Computed values

CsCuCl3 (P6_3) by r2SCAN+rVV10 => magnetization M 0.0 μB per atom
CsKCd2F6 (P4/mmm) by hybrid DFT (HSE06) => magnetization M 0.0 μB per atom